DFT results

formula, symmetry, case, method, remark, substitutional energy [eV]
ordered In₀.₇₅Al₀.₂₅Sb, R3m, "Te_Sb (site 4 of 4), substitution level 1/16", LDA, doubtful: it includes the strain energy of another functional's geometry, 0.06